amorphous Si3N4, surface groups: 4.3 NH2/nm² + 4.3 NH/nm², MoCl5 adsorbed on a full inhibitor layer of acetic acid (bound by AcOH + NH2* → C2H3O2* + NH3; 4.3 per nm²), lateral cell area: 1.16 nm² by optB88-vdW//r2SCAN+rVV10 (remark: not checked against measurements; one patch of a glass that a learned potential made; the slab has a lower form) -> molecular adsorption energy (negative if bound) -0.89 eV
amorphous SiO2 with 4.1×10¹⁴ OH/cm², pentakis(dimethylamido)tantalum adsorbed on a full inhibitor layer of (dimethylamino)trimethylsilane (bound by SiMe3(NMe2) + H* → SiC3H9* + C2H7N; 2.8 per nm²), less one molecule per cell,, lateral cell area: 1.45 nm² by optB88-vdW//r2SCAN+rVV10 (remark: not checked against measurements; one patch of a glass that a learned potential made; the slab has a lower form) -> molecular adsorption energy (negative if bound) -1.00 eV